Calculations on three-coordinated Si defect (2 × Si, 1 × O neighbors) near the interface of Si(001) with SiO$_{2}$ (1.2 Å into the Si from interface 1, total charge 0, reaction: Si• + NH3 → Si-NH2 + H) with RPBE (remark: one path at one site in one model; the released atom ends up bonded, not free; an end point may not be fully relaxed; more than one step, with one saddle converged; not checked against measurements) yield a forward barrier of 0.36 eV.
With HSE06 + Boltzmann transport with a constant mean free path, we obtain for the Ti-Ni-Cu compound TiNi$_{2}$Cu (Pmmn) (r2SCAN structure, axes a < c < b) (remark: the same calculation in r2SCAN missed its lab check; so anisotropic that a polycrystal's value can lie far from the mean) an apparent carrier density from the size of the mean Hall coefficient at 295 K of 6.95 ×10²² cm⁻³ and a Hall mobility at 295 K per nm of mean free path of 0.753 cm²/(V s).
With r2SCAN+rVV10, we obtain for iPrOH adsorbed on bare NiSi(010), in the setting Pnma, whose b is the shortest axis (coverage 0.89 per nm², intact) (remark: the thin slab distorts; the surface is metastable, as it has a lower form) a net Bader charge on the adsorbate of -0.13 e and a work function change on adsorption of -0.98 eV.
Calculations on HCHO(ads) → HCO(ads) + H(ads) on Al-terminated Al$_{3}$Ta(110) with harmonic transition-state theory on RPBE//rev-vdW-DF2 yield a log10 of the forward rate constant in s⁻¹ (200 °C) of 5.4, a log10 of the forward rate constant in s⁻¹ (300 °C) of 6.8, a log10 of the forward rate constant in s⁻¹ (400 °C) of 7.9 and a log10 of the reaction probability per collision from the gas (300 °C) of -3.7.